First-principles data

crystal	symmetry	case	method	remark	solute-vacancy binding energy (positive if they attract) [eV]
molybdenum disilicide (MoSi2)	No. 139	vacancy-mediated cadmium diffusion, replacing silicon, with a silicon-site vacancy as its partner	optB86b-vdW on r2SCAN geometries	not checked against measurements; may not be converged with the cell's size	-0.06
rhodium aluminide (RhAl)	No. 221	vacancy-mediated bismuth diffusion, replacing rhodium, with a rhodium-site vacancy as its partner	RPBE on r2SCAN geometries	not checked against measurements; may not be converged with the cell's size	0.36
NiSi2	Fm-3m	Sn migration by the vacancy mechanism, on Si's site, paired with a vacancy of Si	optB86b-vdW on r2SCAN geometries	not checked against measurements	0.45
MoP	P-6m2	Sc migration by the vacancy mechanism, on Mo's site, paired with a vacancy of Mo	RPBE on r2SCAN geometries	not checked against measurements; a structure wasn't relaxed in its final electronic state	0.11
molybdenum monocarbide (MoC)	No. 187	vacancy-mediated palladium diffusion, replacing carbon, with a carbon-site vacancy as its partner	RPBE on r2SCAN geometries	not checked against measurements; the host rearranges differently round the pair and the lone vacancy	0.72
nickel monoaluminide (NiAl)	No. 221	vacancy-mediated zirconium diffusion, begun from Zr on an Ni site and an Ni vacancy, lowest pair configuration with Zr relocated to an Al site	RPBE on r2SCAN geometries	not checked against measurements; the host rearranges differently round the pair and the lone vacancy	0.25
trinickel silicide (Ni3Si)	No. 221	vacancy-mediated palladium diffusion, replacing nickel, with a nickel-site vacancy as its partner	DFT (r2SCAN)	not checked against measurements	0.23
tantalum mononitride (TaN)	No. 187	vacancy-mediated antimony diffusion, replacing nitrogen, with a nitrogen-site vacancy as its partner	DFT (r2SCAN)	not checked against measurements; a structure wasn't relaxed in its final electronic state	0.50
ruthenium aluminide (RuAl)	No. 221	vacancy-mediated scandium diffusion, begun from Sc on an Ru site and an Ru vacancy, lowest pair configuration with Sc relocated to an Al site	DFT (r2SCAN)	not checked against measurements; the host rearranges differently round the pair and the lone vacancy	0.14
ruthenium monosilicide (RuSi)	No. 221	vacancy-mediated calcium diffusion, replacing ruthenium, with a ruthenium-site vacancy as its partner	PBEsol on r2SCAN geometries	not checked against measurements; may not be converged with the cell's size	0.37
Pd2Si	P-62m	Cr migration by the vacancy mechanism, on Pd's site, paired with a vacancy of Pd	PBEsol on r2SCAN geometries	not checked against measurements	0.06
trimolybdenum silicide (Mo3Si)	No. 223	vacancy-mediated zirconium diffusion, replacing molybdenum, with a molybdenum-site vacancy as its partner	DFT (r2SCAN)	not checked against measurements	0.64
titanium monosilicide (TiSi)	No. 62	vacancy-mediated zinc diffusion, Si-site substitution plus Si vacancy, b < c < a cell convention	PBEsol on r2SCAN geometries	not checked against measurements	-0.04
Ti5Si3	P63/mcm	Mg migration by the vacancy mechanism, on Ti's site, paired with a vacancy of Ti	PBEsol on r2SCAN geometries	not checked against measurements; a structure wasn't relaxed in its final electronic state	0.19
Ti2N	P42/mnm	La migration by the vacancy mechanism, on Ti's site, paired with a vacancy of Ti	RPBE on r2SCAN geometries	not checked against measurements; the host rearranges differently round the pair and the lone vacancy	1.54
hafnium diboride (HfB2)	No. 191	vacancy-mediated platinum diffusion, replacing hafnium, with a hafnium-site vacancy as its partner	RPBE on r2SCAN geometries	not checked against measurements; may not be converged with the cell's size	0.47
Sc-Al compound ScAl	No. 221	vacancy-mediated gallium diffusion, begun from Ga on an Sc site and an Sc vacancy, lowest pair configuration with Ga relocated to an Al site	RPBE on r2SCAN geometries	not checked against measurements; the host rearranges differently round the pair and the lone vacancy	0.32
niobium(IV) carbide (NbC)	No. 225	vacancy-mediated nickel diffusion, replacing carbon, with a carbon-site vacancy as its partner	PBEsol on r2SCAN geometries	not checked against measurements; the ideal crystal is unstable in this method	-0.05
Os-Al compound OsAl	No. 221	vacancy-mediated copper diffusion, replacing aluminum, with an aluminum-site vacancy as its partner	optB86b-vdW on r2SCAN geometries	not checked against measurements; in the lowest pair an atom of Os has filled the Al vacancy and left its own site empty	0.22
tungsten carbide (WC)	No. 187	vacancy-mediated rhodium diffusion, replacing carbon, with a carbon-site vacancy as its partner	optB86b-vdW on r2SCAN geometries	not checked against measurements; the host rearranges differently round the pair and the lone vacancy	1.17
zirconium monocarbide (ZrC)	No. 225	vacancy-mediated tantalum diffusion, replacing zirconium, with a zirconium-site vacancy as its partner	PBEsol on r2SCAN geometries	not checked against measurements	0.15
TaSi2	P6222	Ir migration by the vacancy mechanism, on Ta's site, paired with a vacancy of Ta	DFT (r2SCAN)	not checked against measurements	0.44
Ru-Ti compound RuTi	No. 221	vacancy-mediated antimony diffusion, replacing titanium, with a titanium-site vacancy as its partner	optB86b-vdW on r2SCAN geometries	not checked against measurements	0.25
zirconium disilicide (ZrSi2)	No. 63	vacancy-mediated hafnium diffusion, Zr-site substitution with a V_Zr partner, c < a < b setting	DFT (r2SCAN)	not checked against measurements	0.05
MoN	Pnma	Ca migration by the vacancy mechanism, on Mo's site, paired with a vacancy of Mo, axes b < c < a	RPBE on r2SCAN geometries	not checked against measurements; the perfect host can distort, which makes this less sure; a structure wasn't relaxed in its final electronic state	0.67
titanium diboride (TiB2)	No. 191	vacancy-mediated gallium diffusion, replacing titanium, with a titanium-site vacancy as its partner	optB86b-vdW on r2SCAN geometries	not checked against measurements; may not be converged with the cell's size	0.20
dimolybdenum carbide (Mo2C)	No. 60	vacancy-mediated niobium diffusion, Mo-site substitution plus Mo vacancy, a < c < b cell convention	DFT (r2SCAN)	not checked against measurements	0.02
titanium disilicide (TiSi2)	No. 70	vacancy-mediated antimony diffusion, substitutional on the Si site, paired with V_Si, lattice parameters a < b < c	optB86b-vdW on r2SCAN geometries	not checked against measurements	0.50
IrAl	Pm-3m	Si migration by the vacancy mechanism, on Al's site, paired with a vacancy of Al	RPBE on r2SCAN geometries	not checked against measurements	0.28
tungsten semicarbide (W2C)	No. 162	vacancy-mediated tin diffusion, replacing tungsten, with a tungsten-site vacancy as its partner	RPBE on r2SCAN geometries	not checked against measurements; the host rearranges differently round the pair and the lone vacancy	1.38
ZrN	Fm-3m	La migration by the vacancy mechanism, on Zr's site, paired with a vacancy of Zr	PBEsol on r2SCAN geometries	not checked against measurements	0.04
vanadium mononitride (VN)	No. 187	vacancy-mediated hafnium diffusion, replacing vanadium, with a vanadium-site vacancy as its partner	PBEsol on r2SCAN geometries	not checked against measurements; a structure wasn't relaxed in its final electronic state	0.88